{"compound": "Ag16Cd7PdGe8S32", "space_group": "P1", "method": "r²SCANh", "E_compound − E_competing phases [meV per atom]": 20}